First-principles data

crystal, space group, case, functional, remark, result
VTlF₂, -, "thin (112̄0)-oriented layer, thickness ≈ 10 Å, indices referred to the ordered cell, Ga substituted for the outermost Tl", DFT (PBEsol), doubtful, D(E) averaged from about 0.2 eV below to about 0.2 eV above E_F 0.303 states/eV per atom; DOS spin polarization near E_F 52.21 %
MgAu6In, P-6m2, "neutral N interstitial, 24-atom cell, from the pure elements", DFT (PBEsol), doubtful, formation enthalpy 2.5 eV
CaLaIr, #62, -, rev-vdW-DF2, -, D(E) averaged from about 0.4 eV below to about 0.4 eV above E_F 0.604 states/eV per atom
Ti₂ZnSb₃, #115, "neutral Zn(Sb) (5-fold site), 24-atom host supercell, chemical potentials taken from the elemental phases", HSE06 hybrid DFT, doubtful: it includes the strain energy of another functional's geometry, formation enthalpy 1.7 eV
Sc₄CNSeS, #10, -, r2SCAN meta-GGA, -, unit cell dimension a 5.970 Å; cell parameter along the b axis 3.449 Å; unit cell dimension c 6.298 Å; ρ_calc 4.276 g/cm^3; mean nearest-neighbor separation 2.402 Å; average distance from Se to its 6 nearest neighbors 2.686 Å
NbV₃O₁₀, #1, -, LAK, -, calculated band gap E_g 2.1 eV
Fr₄HgP₂, #12, -, HSE06 hybrid DFT, -, atomic volume 48 Å3/atom
Ba₃SrIr₂O₉, #164, -, DFT (PBEsol), doubtful: the cell and its end members may not have kept one structure, formation energy referenced to the P3̄m1 phases of Ba₄Ir₂O₉ and Sr₄Ir₂O₉ 13.63 meV atom⁻¹